Compound	System	Theory	Remark	⁷¹Ga C_Q [MHz]	Electric-field-gradient (EFG) asymmetry η
InGaZnO$_4$ quenched into the amorphous state at 3 K ps⁻¹	Ga atom (neighbours O at 1.81, 1.82 and 1.86 Å; H at 1.61 Å; nearest metal Zn at 2.98 Å; 1.61 Å from the defect) at an O vacancy holding one H (charge +1; as H on metal; the missing O was bonded to 2 Ga and 1 Zn; nearest metals Ga at 1.7 Å, Zn at 1.8 Å, Ga at 2.1 Å, Zn at 3.6 Å and In at 3.6 Å)	r2SCAN	such values missed their lab check; a learned potential made the glass; includes a lasting rearrangement of the glass	-10.0	0.75